{"compound": "dissociative electron ionisation of an isolated SnCl(OH)3 molecule giving neutral Sn(OH)3, Cl⁺ and 2 outgoing electrons", "method": "PBE0-D3(BJ)//ωB97X-D3(BJ)", "remark": "not checked against measurements", "thermodynamic threshold energy at 0 K [eV]": 16.64}
{"compound": "gas-phase DI channel e⁻ + AsO2I → 2e⁻ + AsOI⁺ + O", "method": "r2SCAN-D4//ωB97X-D3(BJ)", "remark": "not checked against measurements", "thermodynamic threshold energy at 0 K [eV]": 12.69}
{"compound": "dissociative electron ionisation of an isolated CHCl3 molecule giving neutral CHCl2, Cl⁺ and 2 outgoing electrons", "method": "B2GP-PLYP-D3(BJ)//ωB97X-D3(BJ)", "remark": "this method's mean absolute error is over its lab check's limit", "thermodynamic threshold energy at 0 K [eV]": 15.94}
{"compound": "gas-phase DI channel e⁻ + GeCl4(NH3) → 2e⁻ + GeCl3(NH3)⁺ + Cl", "method": "r2SCAN-D4//ωB97X-D3(BJ)", "remark": "not checked against measurements", "thermodynamic threshold energy at 0 K [eV]": 9.88}
{"compound": "gas-phase dissociative ionization e⁻ + CuCp(C2Me2) → CuCp⁺ + MeC≡CMe + 2 e⁻", "system": "C2Me2: 2-butyne", "method": "ωB97M-V//ωB97X-D3(BJ)", "remark": "not checked against measurements", "thermodynamic threshold energy at 0 K [eV]": 9.08}
{"compound": "gas-phase dissociative ionization e⁻ + GeMe(NH2)2 → Ge(NH2)2⁺ + CH3 + 2 e⁻", "method": "CCSD(T)//ωB97X-D3(BJ)", "remark": "not checked against measurements", "thermodynamic threshold energy at 0 K [eV]": 9.74}
{"compound": "the gas-phase dissociative ionization e⁻ + WOCl4(SMe2) → WCl4(SMe2)⁺ + O + 2 e⁻", "method": "B2GP-PLYP-D3(BJ)//ωB97X-D3(BJ)", "remark": "not checked against measurements", "thermodynamic threshold energy at 0 K [eV]": 13.38}
{"compound": "dissociative ionization channel Mg(allyl)(g) + e⁻ → Mg(g) + allyl⁺(g) + 2 e⁻", "method": "r2SCAN-D4//ωB97X-D3(BJ)", "remark": "not checked against measurements", "thermodynamic threshold energy at 0 K [eV]": 9.07}
{"compound": "gas-phase dissociative electron attachment e⁻ + AlMe3 → AlMe2 + CH3⁻", "method": "r2SCAN-D4//ωB97X-D3(BJ)", "remark": "not checked against measurements", "thermodynamic threshold energy at 0 K [eV]": 3.38}
{"compound": "the gas-phase dissociative electron attachment e⁻ + CoCl(NH2) → CoCl + NH2⁻", "method": "r2SCAN-D4//ωB97X-D3(BJ)", "remark": "not checked against measurements; an electronic state is unsure", "thermodynamic threshold energy at 0 K [eV]": 2.87}
{"compound": "gas-phase ion-pair formation e⁻ + BMe2Br → BMeBr⁺ + CH3⁻ + e⁻", "method": "B2GP-PLYP-D3(BJ)//ωB97X-D3(BJ)", "remark": "not checked against measurements", "thermodynamic threshold energy at 0 K [eV]": 11.01}
{"compound": "the gas-phase dissociative ionization e⁻ + GaEt → Ga + C2H5⁺ + 2 e⁻", "method": "CCSD(T)//ωB97X-D3(BJ)", "remark": "not checked against measurements", "thermodynamic threshold energy at 0 K [eV]": 10.52}
{"compound": "the gas-phase dissociative electron attachment e⁻ + Mo(NtBu)2Me2 → Mo(NtBu)2Me⁻ + CH3", "method": "PBE0-D3(BJ)//ωB97X-D3(BJ)", "remark": "not checked against measurements; a ground state's spin is unsure", "thermodynamic threshold energy at 0 K [eV]": 1.93}
{"compound": "gas-phase DI channel e⁻ + PFBr → 2e⁻ + PBr⁺ + F", "method": "ωB97M-V//ωB97X-D3(BJ)", "remark": "not checked against measurements", "thermodynamic threshold energy at 0 K [eV]": 13.73}
{"compound": "gas-phase dissociative electron attachment e⁻ + Ge(OH)(dmap) → Ge(OH) + dmap⁻", "system": "dmap: 1-dimethylamino-2-propoxo", "method": "PBE0-D3(BJ)//ωB97X-D3(BJ)", "remark": "not checked against measurements", "thermodynamic threshold energy at 0 K [eV]": 2.61}
{"compound": "gas-phase ionizing electron–ScH2(NH2) collision yielding H + ScH(NH2)⁺ + 2e with the ion in a rearranged structure", "method": "ωB97M-V//ωB97X-D3(BJ)", "remark": "not checked against measurements; a ground state's spin is unsure", "thermodynamic threshold energy at 0 K [eV]": 9.47}
{"compound": "gas-phase dissociative electron attachment e⁻ + ZnMe(OMe) → Zn(OMe) + CH3⁻", "method": "B2GP-PLYP-D3(BJ)//ωB97X-D3(BJ)", "remark": "not checked against measurements", "thermodynamic threshold energy at 0 K [eV]": 3.20}
{"compound": "the gas-phase dissociative ionization e⁻ + In(allyl)Me → InMe⁺ + allyl + 2 e⁻", "method": "CCSD(T)//ωB97X-D3(BJ)", "remark": "not checked against measurements", "thermodynamic threshold energy at 0 K [eV]": 7.93}
{"compound": "gas-phase dissociative ionization e⁻ + BH2Ph → BH2 + Ph⁺ + 2 e⁻", "method": "ωB97M-V//ωB97X-D3(BJ)", "remark": "not checked against measurements", "thermodynamic threshold energy at 0 K [eV]": 13.28}
{"compound": "gas-phase electron-impact dissociative ionization In(OH2) + e⁻ → In⁺ + H2O + 2e⁻", "method": "r2SCAN-D4//ωB97X-D3(BJ)", "remark": "not checked against measurements", "thermodynamic threshold energy at 0 K [eV]": 6.07}
{"compound": "electron-impact fragmentation of Sb(CF3)Cl2 gas into the cation Sb(CF3)Cl⁺ and the atomic anion Cl⁻", "method": "B2GP-PLYP-D3(BJ)//ωB97X-D3(BJ)", "remark": "not checked against measurements", "thermodynamic threshold energy at 0 K [eV]": 8.51}
{"compound": "gas-phase dissociative ionization e⁻ + HfPh(OMe)3 → Hf(OMe)3 + Ph⁺ + 2 e⁻", "method": "r2SCAN-D4//ωB97X-D3(BJ)", "remark": "not checked against measurements", "thermodynamic threshold energy at 0 K [eV]": 11.81}
{"compound": "gas-phase dissociative electron attachment e⁻ + GeMeCl → GeMe⁻ + Cl", "method": "r2SCAN-D4//ωB97X-D3(BJ)", "remark": "not checked against measurements", "thermodynamic threshold energy at 0 K [eV]": 3.23}
{"compound": "the gas-phase dissociative electron attachment e⁻ + TaF5(NCMe) → TaF5⁻ + MeCN", "system": "NCMe: acetonitrile", "method": "r2SCAN-D4//ωB97X-D3(BJ)", "remark": "not checked against measurements", "thermodynamic threshold energy at 0 K [eV]": -0.07}